Computed values

Formula & Space group & Functional & Result \\
\hline
Y₃Mg₃IrPdCu & P-6 & r²SCAN & average Y Bader charge 1.57 e; average Mg Bader charge 1.33 e; average Ir Bader charge -3.25 e; average Pd Bader charge -2.45 e; average Cu Bader charge -2.99 e \\
Sc₃Ru₂In₃ & P-62m & r²SCAN & average Sc Bader charge 1.49 e; average Ru Bader charge -1.60 e; average In Bader charge -0.42 e \\
Ba₂YO₄ & I4/mmm & r²SCAN & average Ba Bader charge 1.55 e; average Y Bader charge 2.15 e; average O Bader charge -1.32 e \\
Mg₃₀FeSnO₃₂ & P4/mmm & r²SCAN+U & average Mg Bader charge 1.74 e; average Fe Bader charge 1.37 e; average Sn Bader charge 1.38 e; average O Bader charge -1.72 e \\
MnAs3O9 & C2221 & r²SCAN+U & average Mn Bader charge 1.98 e; average As Bader charge 2.85 e; average O Bader charge -1.17 e \\
CrCoAs & P-62m & r²SCAN & average Cr Bader charge 0.94 e; average Co Bader charge -0.02 e; average As Bader charge -0.92 e \\
Mn13Ge2 & P-1 & r²SCAN & average Mn Bader charge 0.14 e; average Ge Bader charge -0.90 e \\
Sr₂ScPt₇P₃ & I-4m2 & r²SCAN & average Sr Bader charge 1.42 e; average Sc Bader charge 1.75 e; average Pt Bader charge -0.58 e; average P Bader charge -0.18 e \\
Mg₂In₂Se₅ & P-3m1 & r²SCAN+rVV10 & average Mg Bader charge 1.68 e; average In Bader charge 1.12 e; average Se Bader charge -1.12 e \\
Cu₂SiTe₄ & I-42m & r²SCAN+rVV10 & average Cu Bader charge 0.19 e; average Si Bader charge 0.75 e; average Te Bader charge -0.28 e \\
Sc₂CoNi & Amm2 & r²SCAN & average Sc Bader charge 1.47 e; average Co Bader charge -1.46 e; average Ni Bader charge -1.48 e \\
Chevrel-phase PrMo₆Se₈ & - & r²SCAN & average Pr Bader charge 1.93 e; average Mo Bader charge 0.82 e; average Se Bader charge -0.86 e \\
Tl3UPu2Te6 & C2/m & r²SCAN+rVV10 & average Tl Bader charge 0.49 e; average U Bader charge 1.71 e; average Pu Bader charge 1.56 e; average Te Bader charge -1.05 e \\
Na₆PbBr₈ & Fm-3m & r²SCAN+rVV10 & average Na Bader charge 0.88 e; average Pb Bader charge 1.14 e; average Br Bader charge -0.80 e \\
V₆ZnGa₂ & P-1 & r²SCAN & average V Bader charge 0.36 e; average Zn Bader charge -0.66 e; average Ga Bader charge -0.75 e \\
Ti₂Pt₃Zn & C2/m & r²SCAN & average Ti Bader charge 1.50 e; average Pt Bader charge -1.13 e; average Zn Bader charge 0.40 e \\
LiPbP & R-3m & r²SCAN+rVV10 & average Li Bader charge 0.87 e; average Pb Bader charge 0.55 e; average P Bader charge -1.42 e \\
C₇H₁₀Al₃FNO₁₂P₃ & P-1 & r²SCAN+rVV10 & average F Bader charge -0.91 e \\
La₂Pd₆B & P-3m1 & r²SCAN & average La Bader charge 1.54 e; average Pd Bader charge -0.54 e; average B Bader charge 0.16 e \\
SrAg₂Al₂ & I4/mmm & r²SCAN & average Sr Bader charge 1.40 e; average Ag Bader charge -1.66 e; average Al Bader charge 0.96 e \\
NbSe2 & P63mc & r²SCAN+rVV10 & average Nb Bader charge 1.53 e; average Se Bader charge -0.77 e \\
Ta₂MnRu₃ & P4/mmm & r²SCAN & average Ta Bader charge 1.32 e; average Mn Bader charge 0.66 e; average Ru Bader charge -1.10 e \\
PdSbTe & P2₁/c & r²SCAN+rVV10 & average Pd Bader charge -0.35 e; average Sb Bader charge 0.44 e; average Te Bader charge -0.10 e \\
BaSnSb & P4/nmm & r²SCAN+rVV10 & average Ba Bader charge 1.30 e; average Sn Bader charge -0.12 e; average Sb Bader charge -1.18 e \\
In₃VO₇ & Cmcm & r²SCAN & average In Bader charge 1.97 e; average V Bader charge 2.40 e; average O Bader charge -1.19 e \\
CsK₅I₆ & C2/m & r²SCAN+rVV10 & average Cs Bader charge 0.80 e; average K Bader charge 0.83 e; average I Bader charge -0.83 e \\
MoMn₂B₄ & Immm & r²SCAN & average Mo Bader charge 1.06 e; average Mn Bader charge 0.72 e; average B Bader charge -0.63 e \\
Ru2ZrGa & P4/mmm & r²SCAN & average Ru Bader charge -0.91 e; average Zr Bader charge 1.59 e; average Ga Bader charge 0.24 e \\
La3Pt5 & C2/m & r²SCAN & average La Bader charge 1.59 e; average Pt Bader charge -0.96 e \\
Y4SiSeS2 & P2/m & r²SCAN & average Y Bader charge 1.75 e; average Si Bader charge -2.17 e; average Se Bader charge -1.55 e; average S Bader charge -1.63 e \\
Li13Sn5 & P-3m1 & r²SCAN & average Li Bader charge 0.85 e; average Sn Bader charge -2.21 e \\
Ni3RhGe4 & Pm & r²SCAN & average Ni Bader charge -0.13 e; average Rh Bader charge -0.51 e; average Ge Bader charge 0.23 e \\